Formula  Case  Theory  Minimum Ru(ads)-Ru(surf) bond distance [Å]  Shortest O–Ru bond length between adsorbate and surface [Å]  Maximum C-C bond length within the adsorbate [Å]  r(Ru–O) within the adsorbate [Å]  Maximum C-O bond length within the adsorbate [Å]
Ru(acac) adsorbed on Ru(0001)  acac: acetylacetonate  rev-vdW-DF2  2.38  2.20  1.50  2.00  1.29